Computed values

Calculations on trigonal PdInNiSn2 [P3m1] with HSE yield a K_0 of 96 GPa.
Calculations on rhombohedral ordered Hg0.8Zn0.2S0.6Se0.4 [R3m] with PET-OMAD-S (machine-learned potential) yield a K_0 of 57 GPa.
Calculations on tetragonal VGeBi [I4mm] with HSE yield a K_0 of 82 GPa.
With r²SCAN, we obtain for monoclinic ZnInAl3 [Cm] a K_0 of 62 GPa.
Calculations on tetragonal CaSnTe2 [P4/mmm] with PET-MAD-S 1.6 (machine-learned potential) yield a K_0 of 42 GPa.
Calculations on tetragonal BaCaMg [I4mm] with PET-OMAD-S (machine-learned potential) yield a K_0 of 16 GPa.
With GGA-PBEsol, we obtain for orthorhombic ordered In0.2Ga0.2Al0.6P [Imm2] a K_0 of 82 GPa.
Calculations on cubic ZrCuAuZn [F-43m] with GGA-PBEsol yield a K_0 of 145 GPa.
Calculations on tetragonal NaCaBN2 [I-4m2] with GGA-PBEsol yield a K_0 of 58 GPa.
Calculations on ZrPdCu4 [F-43m] with GGA-PBEsol yield a K_0 of 174 GPa.
With GGA-PBEsol, we obtain for rhombohedral ordered AlAs0.5Sb0.5 [R3m] a K_0 of 61 GPa.
With GGA-PBEsol, we obtain for tetragonal AgCu5 [P4/mmm] a K_0 of 156 GPa.
With GGA-PBEsol, we obtain for chalcopyrite AuInTe2 a K_0 of 50 GPa.
With MACE-MPA-0 (machine-learned potential), we obtain for tetragonal Mg3Y2Sc [P4/mmm] a K_0 of 43 GPa.
Calculations on hexagonal Y3Au2CuAl3 [P-62m] with GGA-PBEsol yield a K_0 of 99 GPa.
Calculations on AlB2P2Sb [P3m1] with GGA-PBEsol yield a K_0 of 107 GPa.
Calculations on Sr4Ca2P3At3 [C2/m] with GGA-PBEsol yield a K_0 of 32 GPa.
Calculations on LiCaN [P42/mmc] with GGA-PBEsol yield a K_0 of 69 GPa.
Calculations on monoclinic Zr5Mo [C2/m] with PET-OMat-S (machine-learned potential) yield a K_0 of 85 GPa.
With GFN1-xTB (tight binding), we obtain for rhombohedral ordered Sn0.5Ge2.5C [R3m] a K_0 of 64 GPa.
Calculations on monoclinic Al3Se2S2 [C2/m] with GGA-PBEsol yield a K_0 of 66 GPa.
Calculations on Ba4SbAs [Cmcm] with HSE yield a K_0 of 25 GPa.
Experiment gives Au (Fm-3m) a bulk modulus of 167 GPa (fcc, commercial purity). Calculations on Au [Fm-3m] with GGA-PBEsol yield a K_0 of 176 GPa.
Calculations on orthorhombic Ta2VB4 [Immm] with GGA-PBEsol yield a K_0 of 297 GPa.
With PET-OMat-S (machine-learned potential), we obtain for monoclinic K2YBiSeS3 [Pm] a K_0 of 38 GPa.
Calculations on trigonal Hf2Nb3N4 [P-3m1] with GGA-PBEsol yield a K_0 of 280 GPa.
With GFN1-xTB (tight binding), we obtain for Ti6N [P-31m] a K_0 of 172 GPa.
Calculations on Sc2Pt2BiSb [P-4m2] with GGA-PBEsol yield a K_0 of 118 GPa.
Calculations on tetragonal Ti2ZrNi [P4/mmm] with GGA-PBEsol yield a K_0 of 130 GPa.
Calculations on cubic ScCuCoGa [F-43m] with HSE (remark: doubtful: a missing or small moment may come from starting with too little spin, or none) yield a K_0 of 133 GPa.
Calculations on NbRuIrMo [Pmmm] with GGA-PBEsol yield a K_0 of 292 GPa.
Calculations on YAuOSe [Cmme] with GGA-PBEsol yield a K_0 of 92 GPa.